First-principles data

| crystal | symmetry | system | theory | remark | shortest distance from Pb to its first shell of neighbours [Å] |
|---|---|---|---|---|---|
| PbGe₂Si₅ | #25 | +1.2% axial strain in the [001] direction | DFT (r2SCAN) | doubtful: the k-mesh, or the interpolation on it, may be too coarse | 2.610 |